Calculated properties

## bilayer of SnSSe (S-Sn-Se from the bottom) on SnSSe (Se-Sn-S from the bottom) in AcB CbA stacking, atomic planes listed from the bottom, A/B/C for anions and a/b/c for cations
HSE06 on r2SCAN+rVV10 geometries results
remark: not checked against measurements
calculated band gap Eg: 1.53 eV

## Al(iPr2AMD)Cl2 adsorbed on NiAl(110) with mixed Al–Ni termination, iPr-amd: N,N'-diisopropylacetamidinate
optB88-vdW//rev-vdW-DF2 results
remark: the same calculation in rev-vdW-DF2 missed its lab check on binding energies
harmonic-oscillator adsorption free energy at 10 Pa, 200 °C: 0.25 eV

## Mn substituting on the Si site at the (211) twin interface in C11b-type MoSi2, energetically preferred site, 0.85 nm² of boundary area per solute atom
DFT-r2SCAN results
shortest Mn-Si distance from the solute: 2.53 angstrom
shortest Mn-Mo distance from the solute: 2.71 angstrom
Bader charge of the manganese solute: 0.62 e
Hirshfeld spin moment of the Mn solute: 3.68 μB
Voronoi atomic volume of segregated Mn: 15.4 Å3

## gaseous RuH(CO)4, name: tetracarbonylhydridoruthenium
G0W0@ωB97X-D3(BJ)//ωB97X-D3(BJ) results
remark: not checked against measurements
ionization energy of occupied level 7, counted from the highest, degenerate levels grouped: 15.9 eV
ionization energy of occupied level 8, counted from the highest, degenerate levels grouped: 16.2 eV
ionization energy of occupied level 9, counted from the highest, degenerate levels grouped: 16.6 eV
ionization energy of occupied level 10, counted from the highest, degenerate levels grouped: 19.2 eV
ionization energy of occupied level 11, counted from the highest, degenerate levels grouped: 19.5 eV
ionization energy of occupied level 12, counted from the highest, degenerate levels grouped: 35.2 eV

## HfN (hafnium nitride) [Fm-3m], interstitial iodine (I_i) diffusion, I_N at rest (N ejected), p(HI) = p(H2) = 1 bar, infinite dilution, compound formation suppressed
r2SCAN+rVV10 + harmonic transition-state theory on rescaled r2SCAN geometries and vibrations results
remark: not checked against measurements; the lowest interstitial has a host atom off its site, which may take a high barrier to reach; the small cell strains the interstitial, raising its energy; the small cell strains the saddle, raising its energy; a lower path may have been missed; reaching this path from the most stable site may cost more
log₁₀ of the permeability Φ (atoms m⁻¹ s⁻¹) at 100 °C: -223.9
log₁₀ of the permeability Φ (atoms m⁻¹ s⁻¹) at 400 °C: -116.6
log₁₀ of the permeability Φ (atoms m⁻¹ s⁻¹) at 800 °C: -66.7

## amorphous multicomponent oxide with In, Ga and Zn cations in a mole ratio of 1:3:6, H atom (neighbours Ga at 1.60 Å (which has 3 O), Zn at 1.93 Å (3 O); nearest O at 2.55 and 2.61 Å) at an O vacancy holding two H (charge 0; as two H on metals; the missing O was bonded to 2 Ga and 1 Zn; nearest metals Ga at 1.8 Å, Ga at 1.9 Å, Zn at 2.5 Å, Ga at 2.6 Å and Zn at 3.2 Å)
DFT-r2SCAN results
remark: such values missed their lab check, which had only other elements; a learned potential made the glass
C_Q (e²qQ/h) of ²H: 0.062 MHz
quadrupole asymmetry parameter η: 0.34

## Zr-decorated Mo(110)–bcc Ta(110) coincidence interface, one solute atom per 0.63 nm², with Ta strained 1.1% and 1.1% to fit a 9:8 surface-cell match at 19.5° rotation
RPBE results
remark: the same calculation in r2SCAN missed its lab check; an idealized interface, with no sites tried inside the Ta; an atom of the conductor has entered the other material
Rice-Wang embrittlement energy per solute atom, signed negative for embrittlers and positive for cohesion enhancers, solute ending up on the Mo fracture surface: -1.02 eV

## aqueous cleavage of the Si-Si bond of SiH(OSiH3)2-SiH3 (a cluster model of silicon's native oxide) by OH⁻ with N(CH3)4⁺, explicit solvation by 3 extra waters, 1 molar etchant in preassociated form, associative channel
ωB97M-V/C-PCM//B3LYP-D4 results
remark: this method missed its lab check; the change with temperature is unreliable
log10(k_Eyring/s⁻¹) per bond at 80 °C with 1 mol/L pre-associated etchant: 6.9

## Si DB (N_3 back-bonds) with added F near the Si3N4/GaN(1-100) interface, 5.0 angstroms inside the Si3N4 (amorphous) from interface 2
HISS results
remark: one site in one model; the site was built around H, so may be tight; a lower structure may be missing; not checked against measurements
binding energy with respect to atomic F (positive = exothermic binding), q = 0 → 0: 6.39 eV
binding energy of F in the p-type limit (EF at the GaN VBM, free-atom reference, positive if bound): 2.51 eV
Eb vs. free F atom (EF = Ev + Eg/2 in GaN, > 0 if bound): 4.54 eV
energy gain on capture of a neutral F atom from vacuum (Fermi level at the GaN conduction-band minimum, positive if exothermic): 6.16 eV

## gaseous In(OiPr), name: isopropoxoindium
binary-encounter-Bethe (BEB) theory on G0W0 levels//ωB97X-D3(BJ) results
remark: not checked against measurements
electron impact energy at maximum σ_ion: 76 eV

## aqueous conversion of [Hf(C6H10NO4)(OH)(H2O)2] (distorted capped trigonal prismatic, singlet, ligand bound by 2 alcohol O, 1 amine N and 1 carboxyl O) to [Hf(C6H11NO4)(OH)2] (octahedral, singlet, ligand bound by 1 alcohol O, 1 alcohol OH, 1 amine N and 1 carboxyl O, protonated at coordinated alcohol O), balanced by liquid water; ligand, in any protonation state: bicinate
LC-ωPBE-D3(BJ)/SMD//B3LYP-D4 with no outer waters results
remark: not checked against measurements
standard Gibbs energy change at 25 °C: -10.2 kJ mol⁻¹

## amorphous multicomponent oxide with In, Ga and Zn cations in a mole ratio of 2:3:1, O atom (bonded to 2 In and 1 Ga; 2.76 Å from the defect) at an O vacancy holding one H (charge +1; as H on metal; the missing O was bonded to 2 In and 2 Ga; nearest metals In at 2.1 Å, Ga at 2.2 Å, Ga at 2.4 Å, In at 2.5 Å and Zn at 2.9 Å)
HSE06 on r2SCAN geometries results
remark: such values missed their lab check; a learned potential made the glass
nuclear quadrupole coupling constant C_Q of ¹⁷O: 5.32 MHz

## interstitial F at the IrAl(110)/O-terminated α-quartz SiO2(0001) interface, solute coverage 1 atom per 1.27 nm², 10:6 coincidence cell, 0° rotation, SiO2 strained 1.4% and -0.6%
DFT-PBEsol results
remark: not checked against measurements; an idealized interface, with no sites tried inside the SiO2; the partner has distorted
segregation energy of the most favorable segregation site, with respect to an interstitial site in bulk IrAl (negative for binding): -5.35 eV

## amorphous SiO2 surface carrying 4.1 × 10¹⁴ OH/cm², band of the O-C stretch of CH3 bonded to O (mixed with the Si-O stretch of O bonded to C and Si; the higher in wavenumber of 2 such; one mode per cell) at the reacting site after the step O-H* + SiPh(OMe)3 → O-SiPh(OMe)2* + MeOH, in-plane cell area of 1.5 nm²
DFT-PBEsol results
remark: such values missed their lab check in r2SCAN+rVV10; one small patch, and a learned potential made the glass; the product may have lower forms
harmonic vibrational wavenumber ν̃: 1101 cm^-1

## theta-alumina [C2/m], nitrogen substitutional on oxygen complexed with a missing aluminum atom, charge +3, spin 1/2, on the Al site with 4 O at a mean 1.77 Å and the O site with 3 Al at a mean 1.83 Å, about Cs symmetry, nucleus: O with 1 N at 1.34 Å and 3 Al at 2.15 to 2.17 Å, 1.34 Å from the atom with the most spin
DFT-HSE06 results
isotropic ¹⁷O HFCC: -29.9 MHz
¹⁷O dipolar hyperfine coupling T (A∥ = a_iso + 2T): -26.1 MHz
¹⁷O CQ: -14.9 MHz
η: 0.15
Voronoi atomic spin population ρ: 0.126 electrons
PAW-sphere s spin population of the atom: 0.004 electrons

## diamond cubic silicon [Fd-3m], substitutional tin complexed with a copper interstitial, charge 0, spin 1/2, about C2v symmetry, nucleus: Cu with 9 Si at 2.44 to 2.79 Å and 1 Sn at 2.77 Å, part of the defect and with the most spin
PBEsol on HSE06 geometries results
remark: probably depends on the cell's size
Voronoi atomic spin population ρ: 0.089 electrons

## gas-phase dissociation Hf(OMe)4(SMe2) → Hf(OMe)3(SMe2) + OCH3
r2SCAN-D4//ωB97X-D3(BJ) results
remark: not checked against measurements
energy required to break the bond at T = 0 K: 4.86 eV

## SiH2CH3 on Co/Si-terminated CoSi(100) + 1.3 iPr-amd/nm² precoverage, 1.56 nm² cell, iPr-amd: N,N'-diisopropylacetamidinate
rev-vdW-DF2 results
remark: this method missed its lab check on clean surfaces
formation energy relative to CH4(g), SiH4(g) and H2(g): -1.09 eV

## wurtzite gallium nitride [P63mc], lithium substitutional on gallium complexed with a tin substitutional on gallium, charge 0, spin 1/2, about C1 symmetry, nucleus: Li with 4 N at 1.94 to 2.34 Å, part of the defect, 2.34 Å from the atom with the most spin
DFT-HSE06 results
isotropic hyperfine constant a(⁷Li): -4.60 MHz
axial component b of the ⁷Li hyperfine tensor (A∥ = A_iso + 2b): 3.01 MHz
CQ(⁷Li): -0.36 MHz
η: 0.35
Voronoi atomic spin population ρ: 0.026 electrons
integrated p spin density inside the atomic PAW sphere: 0.002 electrons

## bare Ir(111), ordered monolayer of the thiol C11H25NS (R-SH → RS* + ½ H2, R = 11-aminoundecyl), 3.93 molecules per nm², 1 per cell
BEEF-vdW on rev-vdW-DF2 geometries results
remark: not checked against measurements; a thicker slab probably binds a little more strongly
SAM formation energy per molecule vs the unfunctionalized surface and gas-phase precursor (negative if exothermic): -2.11 eV

## reaction 2 Ru(Me-amd)2(CO)2(g) + Si3H8(g) → Ru2Si3(s) + 4 CH3NCCH2(g) + 4 HCN(g) + 4 CO(g) + 10 H2(g), Me-amd: N,N'-dimethylacetamidinate
ωB97M(2) with measured sublimation enthalpies and rev-vdW-DF2's formation energy of the solid results
remark: the same calculation in ωB97M-V missed its lab check
change in enthalpy on reaction, ΔH, at 298 K: 11.16 eV

## AlH3 on aluminum-terminated D0₂₃-structured ZrAl3(110)
optB88-vdW//rev-vdW-DF2 results
remark: the same calculation in rev-vdW-DF2 missed its lab check on binding energies
harmonic-oscillator adsorption free energy at 10 Pa, 200 °C: -0.88 eV
harmonic-oscillator adsorption free energy at 10 Pa, 300 °C: -0.63 eV
harmonic-oscillator adsorption free energy at 10 Pa, 400 °C: -0.39 eV

## clean Pd(111), F atom (bonded to 3 Pd of the surface; one of 2 alike) of reacted ClF3 (split into Cl (on Pd) and 3 × F (on Pd)), surface coverage 0.95 nm⁻²
r2SCAN ΔSCF on r2SCAN+rVV10 geometries results
remark: not checked against measurements; other products may be lower
ΔEB(F 1s) + Φ(adsorbate-free surface), relative to the average over 3 F bonded to Cl in gaseous ClF3: -6.01 eV
initial-state part of the F 1s shift (relative to F bonded to Cl in gaseous ClF3, a mean over 3 such atoms, after adding the adsorbate-free surface's work function): -2.22 eV
final-state (screening) part of the F 1s shift (relative to F bonded to Cl in gaseous ClF3, a mean over 3 such atoms, after adding the adsorbate-free surface's work function): -3.79 eV

## reaction Rh(Me-amd)(CO)2* → Rh(CO)2* + Me-amd* on Rh(111) precovered with 10.2 H per nm², 1.57 nm² cell, Me-amd: N,N'-dimethylacetamidinate
optB88-vdW//rev-vdW-DF2 results
remark: the same calculation in rev-vdW-DF2 missed its lab check on clean surfaces' barriers; a ligand is bound by another atom than usual; the barrier may be far too high, as the path may not begin at the reactant's lowest pose; DFT didn't follow the whole path
ETS − EIS, with the adsorbed reactant as initial state: 0.33 eV